Computed values

GGA-PBEsol gives the band of the Si-O stretch of OH bonded to Si (2 modes per cell) at the reacting site before the step O-H* + HfCl4 → O-HfCl3* + HCl on silicon (100)-(2×1) surface with one OH group and one hydrogen atom per dimer and the groups lined up on one side of the row (supercell cross-section 1.2 nm²) an ω_harm (intensity-weighted mean) of 797 1/cm.
r²SCAN predicts that a C_O-N_O pair in alpha-quartz SiO₂ (space group P3₂21) (charge 0, C1 symmetry, local vibrational mode: the 2nd highest of 2, shared by the defect's C and N, in a phonon gap) (remark: its lab check passed, but had no case like this) has a vibrational frequency in the harmonic approximation of 954 1/cm, a harmonic LVM frequency (defect nitrogen as ¹⁵N instead of ¹⁴N) of 947 1/cm and a vibrational frequency in the harmonic approximation with the defect's C labelled as ¹³C rather than ¹²C of 942 1/cm.